First-principles data

Task: estimate the r2SCAN result for a (302̄) slab of Li₂Sr₄O₁₀ (#14).
Answer: surface energy 0.4 J/m²

Task: estimate the r²SCAN+U result for AgMo₂P₃O₁₂ (#5).
Answer: largest atomic moment 1.12 μB, magnetisation 0.00 T and lead of parallel spins over the best other order -4 meV per magnetic atom

Q: What does r²SCAN+rVV10 give for Cr2TiO8 (C2/m)?
A: The volume is 13 Å³ per atom.

Q: What does r2SCAN give for a (110) slab of V₃Al₂Na₃O₁₂ (#230)?
A: The surface energy is 0.9 J/m².

Task: estimate the r2SCAN result for ScAsO3 (R-3).
Answer: shear modulus 21 GPa and Young's modulus 53 GPa

Q: What does r2SCAN give for SrCsBr₃ (#62)?
A: The density is 3.72 g/cm³, the energy above competing phases is -1 meV/atom and the cohesive energy is 3.58 eV/atom.

Q: What does r²SCAN+U give for KNiO2 (I-42d)?
A: The bulk modulus is 65 GPa.

Task: estimate the r²SCAN+rVV10 result for Ge31TcTe8Se24 (R3m).
Answer: density 5.63 g/cm³, energy above competing phases 102 meV/atom, cohesive energy 3.51 eV/atom and states at Fermi level 0.00 per eV per atom